Simulation summary

Q: What does harmonic transition-state theory on RPBE//rev-vdW-DF2 give for the reaction Ru(dmbd)(CO)3* → Ru(CH3C(CH)C(CH2)CH3)(CO)3* + H* on Ru(0001) precovered with 7.5 O per nm² (1.59 nm² cell, dmbd: 2,3-dimethylbutadiene) (remark: an adsorbed state may be short-lived; may be too fast, as any rise to the separated fragments isn't counted; the reactant is unbound in this method, so this means little)?
A: The log10 of the forward rate constant in s⁻¹ at 200 °C is 5.4, the log10 of the forward rate constant in s⁻¹ at 300 °C is 6.9 and the log10 of the forward rate constant in s⁻¹ at 400 °C is 8.0.

Task: estimate the harmonic transition-state theory on RPBE//rev-vdW-DF2 result for the reaction MoH(Cp)* → MoH* + (Cp)* on Mo(110).
Answer: log10 of the forward rate constant in s⁻¹ at 200 °C 9.1, log10 of the forward rate constant in s⁻¹ at 300 °C 9.8, log10 of the forward rate constant in s⁻¹ at 400 °C 10.3 and log10(k_rev/s⁻¹) at 300 °C, per site at unit coverages 10.9